Computed values

DFT-PBEsol gives the (010) surface of Sc4GaN5 (Immm) (8.9 Å film) an ionization potential of 3.89 eV.